Simulation summary

Task: estimate the r2SCAN meta-GGA result for Te(S) (2-fold site) in PdGeS₂Se (C2/m) (substituted fraction x = 1/12) (remark: doubtful: it includes the strain energy of another functional's geometry).
Answer: ΔE_sub 0.7 eV

Task: estimate the DFT (PBEsol) result for the Ti-Cu-Al compound Ti₂CuAl₃ (P6₃/mmc).
Answer: isotropic aggregate VS 4.590 km s⁻¹ and θD from the mean sound velocity 613.6 K

Task: estimate the DFT (PBEsol) result for Sn(Ti) (site 1 of 3) in titanium niobium aluminum nitride (Ti₃NbAl₂N₂) (P3m1) (substituted fraction x = 1/12).
Answer: N(E) within ~0.4 eV of EF 0.433 states/eV per atom

Q: What does HSE06 hybrid DFT give for B(Si) (site 10 of 10) in tin silicide (Sn₂Si₅) (P1) (substituted fraction x = 1/20) (remark: doubtful)?
A: The ΔE_sub is 0.8 eV.

Task: estimate the HSE06 hybrid DFT result for Bi(Te) (3-fold site) in ordered Sn₀.₅Ge₀.₅Se₀.₇₅Te₀.₂₅ (Pm) (substituted fraction x = 1/4).
Answer: calculated widest DOS gap near the Fermi level EF 0.719 eV and calculated energy separation between the highest filled and lowest empty states 0.000 eV

Task: estimate the HSE06 hybrid DFT result for a sheet of MnSeF (P3m1) (layer number N = 1).
Answer: N(E) within ~0.2 eV of EF 0.231 states/eV per atom, spin polarization around the Fermi energy 99.65 % and largest local magnetic moment (spin contribution) 4.178 μ_B

Q: What does r2SCAN meta-GGA give for a neutral Ag vacancy in AgBiTe2 (R-3m) (28-atom cell)?
A: The mean outward relaxation of the nearest neighbours around the defect is 0.074 Å and the largest displacement of a host atom is 0.095 Å.

Task: estimate the PET-OMat-S (machine-learned potential) result for Co(Cu) (site 2 of 3) in Ag₃Cu₃P₂S₈ (P1) (substituted fraction x = 1/6).
Answer: ΔE_sub 0.7 eV

Task: estimate the DFT (PBEsol) result for TaVSi2As2 (P4mm).
Answer: N(E) within ~0.4 eV of EF 0.282 states/eV per atom

Task: estimate the r2SCAN meta-GGA result for Va(Cs)× in ordered Cs₀.₅Rb₀.₅LaO₂ (P6̄m2) (simulation box of 32 atoms).
Answer: mean outward relaxation of the nearest neighbours around the defect 0.117 Å and largest displacement of a host atom 0.118 Å

Q: What does r2SCAN meta-GGA give for the (001) surface of ZrIr4Sn6 (I-42m) (4.8 Å film)?
A: The surface formation energy is 1.2 J/m^2.

Task: estimate the HSE06 hybrid DFT result for a neutral S vacancy (site 3 of 5) in Mg2Pb5S5Se2 (Cm) (42-atom cell).
Answer: calculated widest DOS gap near the Fermi level EF 0.520 eV and calculated energy separation between the highest filled and lowest empty states 0.520 eV